Computed values

Ag₂MnF₆ (#12), substitutional Pb impurity at the Ag site, 1/6 substitution by DFT-PBEsol => net spin moment of the cell 10 μB, largest spin moment on one atom 2.845 μB
KNa₂PO₃S (#8), neutral S on the P site, supercell size: 32 atoms by DFT-PBEsol => net spin moment of the cell 1 μB, largest spin moment on one atom 0.413 μB
RhClI2, Se substituting for I in a sheet, 1 in 16 by DFT-r2SCAN => net spin moment of the cell 1 μB, largest spin moment on one atom 0.424 μB
4H-SiC, substitutional Mn impurity at the Si site (site 2 of 2), 1/16 substitution by LAK => net spin moment of the cell 3 μB, largest spin moment on one atom 3.124 μB
LiCu₂Si (#225), substitutional Fe impurity at the Cu site, 1/16 substitution by DFT-PBEsol (remark: doubtful) => net spin moment of the cell 1.778 μB
RbKSb2S4 (C2), Sn substituting for Sb (site 2 of 2), 1 in 8 by r2SCAN+rVV10 => net spin moment of the cell 1 μB, largest spin moment on one atom 0.175 μB
ZrS₂I₂, substitutional Se impurity at the I site in a sheet, 1/12 substitution by DFT-r2SCAN => net spin moment of the cell 1 μB, largest spin moment on one atom 0.556 μB
LiFeTi2O6 (R3), neutral Li-on-Ti antisite (6-fold site), 40-atom cell by OFR2 (remark: not the ground state) => net spin moment of the cell 17 μB, largest spin moment on one atom 3.701 μB